Simulation summary

At the LDA level, LiTaFeSn in F-43m, No. 216 shows a hole mass (harmonic mean over directions) of 0.897 m_e.
At the SG4 level, TaNbMo8 in P4/n, No. 85 (superlattice with 2/2 periodicity) shows a calculated band gap of 0.0 eV.
At the PET-OMat-S (machine-learned potential) level, La2VWN4 in Pmma, No. 51 (superlattice with 2/2 periodicity) shows a bulk modulus of 168 GPa.
According to PBEsol, CuHg2GaSe2S2 in Cm, No. 8 (superlattice with 2/2 periodicity) has a formation energy of -0.4 eV/atom.
According to PET-OMat-S (machine-learned potential), MoWCo8Pt2 in P-4m2, No. 115 (superlattice with 1/1 periodicity) has a formation energy of 0.0 eV/atom.
At the PBEsol level, TaRhCuNi3 in R3m, No. 160 shows a volume of 12 Å³/atom.
At the PBEsol level, TiCo2Al2 in R3m, No. 160 shows a volume of 13 Å³/atom.
At the WC level, PtIn2 in Fm-3m, No. 225 shows a density of states within about 0.4 eV of the Fermi level of 0.378 states/eV per atom.
According to r2SCAN, Zr4Mn3Rh in P4/mmm, No. 123 has a reflectance at 589 nm of 47.13 %, a refractive index at 193 nm of 1.323 and an extinction coefficient at 193 nm of 2.355.
According to HSE06, CoSeS in Pmn21, No. 31 has a calculated band gap of 0.0 eV.
At the PBEsol level, Li2LaYCu4P4 in P-3m1, No. 164 (superlattice with 2/2 periodicity) shows a volume of 15 Å³/atom.
Experimentally, SrO (Fm-3m) has a shear modulus of 58.7 GPa, a Young's modulus of 143 GPa (cubic, polycrystal, 293 K, isotropic average from single-crystal data), a C11 of 160.1 GPa (rock salt, single crystal), a C12 of 45 GPa (NaCl type, single crystal, 298 K), a C44 of 55.6 GPa (rocksalt) and a Poisson's ratio of 0.21 (cubic, 293 K, polycrystal average from single-crystal data). According to rigid-ion Morse (force field), rock-salt SrO in Fm-3m has a shear modulus (Hill average) of 41.56 GPa, a Young's modulus (Hill average) of 105.5 GPa, an elastic constant C11 of 171.5 GPa, an elastic constant C12 of 28.42 GPa, an elastic constant C44 of 28.41 GPa and a Poisson's ratio (Hill average) of 0.269.
According to r2SCAN, LuScSe4 in P4mm, No. 99 (superlattice with 3/3 periodicity) has a volume of 21 Å³/atom.
According to PET-OMat-S (machine-learned potential), InAl2GaAs2Sb2 in P1, No. 1 has a formation energy of -0.2 eV/atom.
At the MACE-MPA-0 (machine-learned potential) level, TiNbCu4Al2 in P4/mmm (1 + 1 superlattice) shows a volume of 14 Å³/atom.
At the r2SCAN level, TaTiRu2 in Pccm, No. 49 (superlattice with 2/2 periodicity) shows a density of states within about 0.4 eV of the Fermi level of 0.687 states/eV per atom.